First-principles data

Ba2Sr2O3 (Cmm2)
functional: r2SCAN
V/N: 29 Å³/atom

SmVO3 (Pnma)
functional: MS-PBEl
remark: doubtful
magnetic moment: 0.8 μB per atom

C2N2H5Cl (Cmc21), sheet, 1 layer
functional: GW (G0W0 from r2SCAN)
remark: doubtful
computed VBM–CBM gap: 9.7 eV

AgCu2Al (P4mm), (110) surface, 8.7 Å film
functional: r2SCAN
remark: doubtful: the cells may differ in a second way, such as a distortion that only some of them made, so their differences needn't come from the stated change
film thickness (nucleus to nucleus): 6.625 angstrom

Ge2La2Pd5 (P4/mmm), neutral Ge on the Pd site (Ge_Pd) (14-fold site), 36-atom host supercell
functional: r2SCAN+SOC
DOS near E_F (about ±0.4 eV): 0.399 states/eV per atom

PtAu3 (Pmmm), (110) surface, 4.6 Å film
functional: TM
remark: doubtful: it includes the strain energy of another functional's geometry
specific surface energy: 1.5 J/m^2

CGa3N3Si (Pm), S substituting for N (S_N) (site 3 of 3), on 1 of 12 sublattice sites
functional: r2SCAN
unit cell dimension a: 5.217 angstrom
unit-cell parameter b: 3.173 angstrom
lattice parameter c: 5.558 angstrom
avg. dopant–NN distance (4 neighbors): 2.267 angstrom
change in average atomic volume: 4.263 %

c-titanium disulfide, Lu substituting for Ti (Lu_Ti), on 1 of 16 sublattice sites
functional: vdW-DF2
computed E_LUMO − E_HOMO: 0.000 eV

AgAl3In2Se8 (P-4)
functional: rVV10
remark: doubtful: it includes the strain energy of another functional's geometry
mixing enthalpy with respect to P-42m AgIn5Se8 and P-42m AgAl5Se8: -1.783 meV/atom

Pd5SeZn (P4/mmm), Co substituting for Pd (Co_Pd) (12-fold site), on 1 of 20 sublattice sites
functional: r2SCAN
DOS near E_F (about ±0.4 eV): 0.331 states/eV per atom
spin polarization around the Fermi energy: -1.98 %
cell spin magnetic moment: 2.179 μ_B
largest atomic spin magnetic moment: 2.127 μ_B

Sn3Ge3S4Se8, sheet
functional: r2SCAN+D3(BJ)
ionization energy: 6.1 eV

Cu4Nb5Si4 (I4/m), Ag substituting for Cu (Ag_Cu), on 1 of 12 sublattice sites
functional: SOGGA11
DOS near E_F (about ±0.4 eV): 0.355 states/eV per atom

A15 IrTi3, Rh substituting for Ir (Rh_Ir), on 1 of 8 sublattice sites
functional: PET-OMat-S (machine-learned potential)
substitution energy: 0.6 eV

CdTe6Zn5 (P3m1), neutral interstitial Zn (Zn_i), 36-atom host supercell
functional: HSE06
computed largest E_g near the Fermi energy: 1.238 eV
computed E_LUMO − E_HOMO: 1.238 eV

AlIn2Te4 (I-42m), Bi substituting for In (Bi_In), on 1 of 8 sublattice sites
functional: PBEsol
unit cell dimension a: 7.089 angstrom
lattice parameter c: 9.373 angstrom
avg. dopant–NN distance (4 neighbors): 3.082 angstrom

Cr2Mn3V (P4/mmm), neutral Mn on the vanadium site (Mn_V), 24-atom supercell, elemental reference states
functional: r2SCAN
remark: doubtful: the cells may be in different spin or electronic states, so their differences needn't come from the stated change
formation enthalpy: -2.2 eV

BrCl5Rb2V (I4mm)
functional: AM05
DOS near E_F (about ±0.4 eV): 0.448 states/eV per atom
spin polarization around the Fermi energy: 99.23 %
largest atomic spin magnetic moment: 1.073 μ_B

ordered Hf1.5Zr0.5Pd (P4mm), (110) facet, slab thickness = 6.9 Å
functional: r2SCAN
⟨d_NN⟩: 2.761 angstrom
film thickness (nucleus to nucleus): 4.581 angstrom
shortest interatomic distance: 2.702 angstrom

AlCu2IrSc4 (R-3m), Ag substituting for Cu (Ag_Cu), on 1 of 8 sublattice sites
functional: HSE06
DOS near E_F (about ±0.4 eV): 0.478 states/eV per atom

ordered Mg0.5Hg0.5SiP2 (I-4), Cd substituting for Hg (Cd_Hg), on 1 of 5 sublattice sites
functional: r2SCAN
unit cell dimension a: 5.679 angstrom
lattice parameter c: 10.42 angstrom
avg. dopant–NN distance (4 neighbors): 2.571 angstrom
change in average atomic volume: 0.059 %

C2InSnTi4 (P-6m2), Al substituting for In (Al_In), on 1 of 4 sublattice sites
functional: mTASK
DOS near E_F (about ±0.4 eV): 0.364 states/eV per atom

MgPb2S2Se (P-3m1)
functional: HSE06
computed largest E_g near the Fermi energy: 0.804 eV
computed E_LUMO − E_HOMO: 0.804 eV

Hf2PtSe3Te3 (Cm), sheet, 2-layer
functional: r2SCAN+D3(BJ)
remark: doubtful: the cells may differ in a second way, such as a distortion that only some of them made, so their differences needn't come from the stated change
ionization energy: 5.0 eV

CGe3Si3Sn (R3m)
functional: PBEsol
V/N: 20 Å³/atom